{"formula": "cubic zinc telluride (ZnTe)", "sg": "F-43m", "case": "P dopant on a Te site, minimum-energy configuration at every charge state", "xc": "r2SCAN", "remark": "not checked against measurements", "diagonal component of the isotropic elastic dipole tensor, P_11 = P_22 = P_33 (charge state -1, E_F at VBM, positive for lattice expansion) [eV]": -6.7}
{"formula": "zinc-blende gallium phosphide", "sg": "F-43m", "case": "interstitial Ru, ground-state configuration along the migration path", "xc": "HSE06", "remark": "not checked against measurements", "triply degenerate eigenvalue of the elastic dipole tensor (q = 0, > 0 for dilatation of the crystal) [eV]": 4.5}
{"formula": "bcc Fe", "sg": "Im-3m", "case": "Cr on Fe's site", "xc": "RPBE", "remark": "this method missed its lab check", "triply degenerate eigenvalue of the elastic dipole tensor (> 0 for dilatation of the crystal) [eV]": 3.6}
{"formula": "zinc-blende gallium arsenide", "sg": "F-43m", "case": "interstitial Mo, ground-state configuration along the migration path", "xc": "PBEsol", "remark": "the same calculation in r2SCAN missed its lab check", "triply degenerate eigenvalue of the elastic dipole tensor (q = 0, > 0 for dilatation of the crystal) [eV]": 2.6}
{"formula": "diamond (carbon)", "case": "Pd at a substitutional site, minimum-energy configuration at every charge state", "xc": "r2SCAN", "diagonal component of the isotropic elastic dipole tensor, P_11 = P_22 = P_33 (charge state -1, E_F at VBM, positive for lattice expansion) [eV]": 38.6}
{"formula": "zinc-blende indium phosphide", "case": "Rh dopant on an In site, minimum-energy configuration at every charge state", "xc": "DD-r²SCAN", "diagonal component of the isotropic elastic dipole tensor, P_11 = P_22 = P_33 (charge state -1, E_F at VBM, positive for lattice expansion) [eV]": -6.2}
{"formula": "fluorite calcium fluoride", "case": "interstitial Hf, ground-state configuration along the migration path", "xc": "HSE06", "remark": "a rival form or path lies close; the supercell may bias an open shell's anisotropy; not checked against measurements", "diagonal component of the isotropic elastic dipole tensor, P_11 = P_22 = P_33 (charge state +2, E_F at VBM, positive for lattice expansion) [eV]": 12.2}
{"formula": "c-boron arsenide", "case": "Cr dopant on a B site, minimum-energy configuration at every charge state", "xc": "HSE06", "remark": "not checked against measurements", "diagonal component of the isotropic elastic dipole tensor, P_11 = P_22 = P_33 (charge state +1, E_F at VBM, positive for lattice expansion) [eV]": 14.5}